Computed values

Within r2SCAN meta-GGA, orthorhombic CaAuPb in Pmmn is found to have a magnetic moment of 0.00 μB/atom.
Cu3I2Cl in P-3m1 was studied in HSE06 hybrid DFT, where its calculated least direct gap equals 2.36 eV.
AlIn3Sb4 at −2% strain was studied in VASP (mBJ), where its radiative coefficient B equals 1.03 10⁻¹⁰ cm³/s, its log10 of the direct hole Auger coefficient Cp equals -29.09 cm⁶/s and its height of the lowest X or L valley equals 0.209 eV.
Within r2SCAN meta-GGA, tetragonal ThZnPN in P4/nmm is found to have a formation energy of -1.32 eV/atom.